According to r²SCAN+rVV10, amorphous Al2O3–SiO2–B2O3–SrO (44.9 mol% Al2O3, 31.5 mol% SiO2, 12.6 mol% B2O3, 11 mol% SrO) (remark: a learned potential made the glass) has a mean Born charge (Al) of 2.73 e, a mean Born charge (B) of 2.12 e, a mean Born charge (O) of -1.72 e, a mean Born charge (Si) of 3.13 e and a mean Born charge (Sr) of 2.48 e.

According to r²SCAN+rVV10, amorphous Ge35Te34S31 (at.%) (remark: a learned potential made the glass) has a mean Born charge (Ge) of 2.33 e, a mean Born charge (S) of -1.85 e and a mean Born charge (Te) of -0.71 e.

According to r²SCAN+rVV10, amorphous In84Zn16 oxide (remark: a learned potential made the glass) has a mean Born charge (In) of 3.22 e, a mean Born charge (O) of -2.15 e and a mean Born charge (Zn) of 2.12 e.

According to r²SCAN+rVV10, amorphous Si0.75Y0.25O0.94N0.62 (remark: a learned potential made the glass) has a mean Born charge (N) of -2.31 e, a mean Born charge (O) of -1.98 e, a mean Born charge (Si) of 3.17 e and a mean Born charge (Y) of 3.65 e.

At the r²SCAN+rVV10 level, amorphous B2O3–Al2O3–SiO2 (34.5 mol% B2O3, 33.6 mol% Al2O3, 31.9 mol% SiO2) (remark: a learned potential made the glass) shows a mean Born charge (Al) of 2.79 e, a mean Born charge (B) of 2.24 e, a mean Born charge (O) of -1.66 e and a mean Born charge (Si) of 3.19 e.

According to r²SCAN+rVV10, amorphous Si0.65B0.35O1.3N0.35 (remark: a learned potential made the glass; the cells have voids) has a mean Born charge (B) of 2.14 e, a mean Born charge (N) of -1.92 e, a mean Born charge (O) of -1.67 e and a mean Born charge (Si) of 3.22 e.

At the r²SCAN+rVV10 level, amorphous Al2O3–ZrO2–Ta2O5–Nb2O5 (30.6 mol% Al2O3, 38.7 mol% ZrO2, 16.9 mol% Ta2O5, 13.7 mol% Nb2O5) (remark: a learned potential made the glass) shows a mean Born charge (Al) of 3.12 e, a mean Born charge (Nb) of 5.69 e, a mean Born charge (O) of -2.30 e, a mean Born charge (Ta) of 5.93 e and a mean Born charge (Zr) of 5.12 e.

At the r²SCAN+rVV10 level, amorphous HfO2–SiO2–Al2O3 (54 mol% HfO2, 40.2 mol% SiO2, 5.8 mol% Al2O3) (remark: a learned potential made the glass) shows a mean Born charge (Al) of 2.93 e, a mean Born charge (Hf) of 4.71 e, a mean Born charge (O) of -2.07 e and a mean Born charge (Si) of 3.47 e.

According to r²SCAN+rVV10, amorphous Sb36Te34Se30 (at.%) (remark: a learned potential made the glass) has a mean Born charge (Sb) of 3.81 e, a mean Born charge (Se) of -2.59 e and a mean Born charge (Te) of -1.77 e.

At the r²SCAN+rVV10 level, amorphous In2O3-ZnO-SnO2 (21.3 mol% ZnO and 14.8 mol% SnO2, balance In2O3) (remark: a learned potential made the glass) shows a mean Born charge (In) of 3.27 e, a mean Born charge (O) of -2.15 e, a mean Born charge (Sn) of 3.97 e and a mean Born charge (Zn) of 2.18 e.

According to r²SCAN+rVV10, amorphous Ta2O5–ZrO2–La2O3 (31.9 mol% Ta2O5, 51.9 mol% ZrO2, 16.3 mol% La2O3) (remark: a learned potential made the glass) has a mean Born charge (La) of 4.41 e, a mean Born charge (O) of -2.52 e, a mean Born charge (Ta) of 5.78 e and a mean Born charge (Zr) of 5.24 e.

At the r²SCAN+rVV10 level, amorphous Si0.51Al0.34La0.15O0.9N0.57 (remark: a learned potential made the glass) shows a mean Born charge (Al) of 2.76 e, a mean Born charge (La) of 3.99 e, a mean Born charge (N) of -2.33 e, a mean Born charge (O) of -2.02 e and a mean Born charge (Si) of 3.14 e.

At the r²SCAN+rVV10 level, amorphous Hf60Ta29Al11 oxide (remark: a learned potential made the glass) shows a mean Born charge (Al) of 3.11 e, a mean Born charge (Hf) of 5.11 e, a mean Born charge (O) of -2.43 e and a mean Born charge (Ta) of 5.73 e.

According to r²SCAN+rVV10, amorphous Al2O3–Ta2O5 (51 mol% Al2O3, 49 mol% Ta2O5) (remark: a learned potential made the glass) has a mean Born charge (Al) of 3.09 e, a mean Born charge (O) of -2.13 e and a mean Born charge (Ta) of 5.42 e.

At the r²SCAN+rVV10 level, amorphous Ga24Sb18Te25Se33 (at.%) (remark: a learned potential made the glass) shows a mean Born charge (Ga) of 2.55 e, a mean Born charge (Sb) of 2.48 e, a mean Born charge (Se) of -2.08 e and a mean Born charge (Te) of -1.49 e.

According to r²SCAN+rVV10, amorphous B2O3–SiO2 (53.8 mol% B2O3, 46.2 mol% SiO2) (remark: a learned potential made the glass) has a mean Born charge (B) of 2.22 e, a mean Born charge (O) of -1.53 e and a mean Born charge (Si) of 3.27 e.

At the r²SCAN+rVV10 level, amorphous SiO0.14N1.24 (remark: a learned potential made the glass) shows a mean Born charge (N) of -2.44 e, a mean Born charge (O) of -2.04 e and a mean Born charge (Si) of 3.30 e.

At the r²SCAN+rVV10 level, amorphous Nb2O5–TiO2 (43.9 mol% Nb2O5, 56.1 mol% TiO2) (remark: a learned potential made the glass) shows a mean Born charge (Nb) of 6.29 e, a mean Born charge (O) of -2.59 e and a mean Born charge (Ti) of 5.46 e.

According to r²SCAN+rVV10, amorphous Ge35As5Se60 (at.%) (remark: a learned potential made the glass) has a mean Born charge (As) of 0.95 e, a mean Born charge (Ge) of 2.23 e and a mean Born charge (Se) of -1.38 e.

According to r²SCAN+rVV10, amorphous 80TeO2·15Li2O·5Nb2O5 (remark: a learned potential made the glass) has a mean Born charge (Li) of 1.17 e, a mean Born charge (Nb) of 5.78 e, a mean Born charge (O) of -2.12 e and a mean Born charge (Te) of 4.15 e.

At the r²SCAN+rVV10 level, amorphous Ge14As8Sb14Te64 (at.%) (remark: a learned potential made the glass) shows a mean Born charge (As) of 0.82 e, a mean Born charge (Ge) of 2.15 e, a mean Born charge (Sb) of 3.62 e and a mean Born charge (Te) of -1.36 e.

At the r²SCAN+rVV10 level, amorphous Al0.56Si0.44O0.79N0.62 (remark: a learned potential made the glass) shows a mean Born charge (Al) of 2.77 e, a mean Born charge (N) of -2.26 e, a mean Born charge (O) of -1.95 e and a mean Born charge (Si) of 3.16 e.

According to r²SCAN+rVV10, amorphous B2O3–SiO2–CaO (22.7 mol% B2O3, 39.3 mol% SiO2, 38 mol% CaO) (remark: a learned potential made the glass) has a mean Born charge (B) of 2.19 e, a mean Born charge (Ca) of 2.36 e, a mean Born charge (O) of -1.70 e and a mean Born charge (Si) of 3.13 e.

According to r²SCAN+rVV10, amorphous In50Ga35Zn9Al6 oxide (remark: a learned potential made the glass) has a mean Born charge (Al) of 2.71 e, a mean Born charge (Ga) of 2.91 e, a mean Born charge (In) of 3.21 e, a mean Born charge (O) of -2.05 e and a mean Born charge (Zn) of 2.17 e.

At the r²SCAN+rVV10 level, amorphous Ge16As44P7Se33 (at.%) (remark: a learned potential made the glass) shows a mean Born charge (As) of 0.34 e, a mean Born charge (Ge) of 2.12 e, a mean Born charge (P) of -0.17 e and a mean Born charge (Se) of -1.48 e.

According to r²SCAN+rVV10, amorphous SnO2-In2O3-Ga2O3 (molar ratio 60.1:23.1:16.8) (remark: a learned potential made the glass) has a mean Born charge (Ga) of 3.09 e, a mean Born charge (In) of 3.35 e, a mean Born charge (O) of -2.09 e and a mean Born charge (Sn) of 4.04 e.

At the r²SCAN+rVV10 level, amorphous As43S57 (at.%) (remark: a learned potential made the glass) shows a mean Born charge (As) of 1.71 e and a mean Born charge (S) of -1.28 e.

At the r²SCAN+rVV10 level, amorphous Al2O3–P2O5–B2O3 (52 mol% Al2O3, 27 mol% P2O5, 21 mol% B2O3) (remark: a learned potential made the glass) shows a mean Born charge (Al) of 2.77 e, a mean Born charge (B) of 2.16 e, a mean Born charge (O) of -1.60 e and a mean Born charge (P) of 3.49 e.

At the r²SCAN+rVV10 level, amorphous Si0.63La0.37O1.28N0.36 (remark: a learned potential made the glass) shows a mean Born charge (La) of 4.03 e, a mean Born charge (N) of -2.41 e, a mean Born charge (O) of -2.08 e and a mean Born charge (Si) of 3.20 e.

According to r²SCAN+rVV10, amorphous O66.67Si33.33 (remark: a learned potential made the glass) has a mean Born charge (O) of -1.61 e and a mean Born charge (Si) of 3.22 e.

According to r²SCAN+rVV10, amorphous ZrO2–Bi2O3–TiO2 (62.5 mol% ZrO2, 25 mol% Bi2O3, 12.5 mol% TiO2) (remark: a learned potential made the glass) has a mean Born charge (Bi) of 4.20 e, a mean Born charge (O) of -2.65 e, a mean Born charge (Ti) of 4.96 e and a mean Born charge (Zr) of 5.25 e.

At the r²SCAN+rVV10 level, amorphous SiO2–Y2O3–B2O3 (70.1 mol% SiO2, 26 mol% Y2O3, 3.9 mol% B2O3) (remark: a learned potential made the glass) shows a mean Born charge (B) of 2.15 e, a mean Born charge (O) of -1.88 e, a mean Born charge (Si) of 3.22 e and a mean Born charge (Y) of 3.67 e.